{"compound": "SrNi2Al9", "space_group": "I41/amd", "method": "r2SCAN meta-GGA", "mean atoms-in-molecules (AIM) basin volume for Sr [Å³]": 18.2, "mean atoms-in-molecules (AIM) basin volume for Ni [Å³]": 23.6, "mean atoms-in-molecules (AIM) basin volume for Al [Å³]": 14.5}